Simulation summary

Calculations on cubic ZrIn6 (Fm-3m) with WC yield a calculated energy gap of 0.0 eV.
With DD-RSH-CAM, we obtain for tetragonal SrLa2Te2F4 (I4/mmm) (at the lattice parameters of SrLa2Se2F4) a calculated energy gap of 1.4 eV.
With evGW0@r2SCAN, we obtain for rhombohedral HgAlSbTe (R3m) a calculated energy gap of 1.0 eV.
Calculations on tetragonal ordered Mg0.5Zn0.5Ti (P4mm) with HSE06 hybrid DFT yield a calculated energy gap of 0.0 eV.
Calculations on tetragonal Ga2S2Te (I4_1md) with DSH yield a calculated energy gap of 3.5 eV.
With HSE12s, we obtain for Hf3ZrSn2 (P-4m2) (-1.5% biaxial strain in the (001) plane) a calculated energy gap of 0.0 eV.
Calculations on trigonal TeS2 (tellurium disulfide) (P-3m1) ((0001) plane strained biaxially by -1.5%) with TPSSh yield a calculated energy gap of 0.9 eV.
With r2SCAN meta-GGA, we obtain for trigonal B4N3As (P3m1) (+2.4% biaxial (0001) strain at constant perpendicular cell length) a calculated energy gap of 0.0 eV.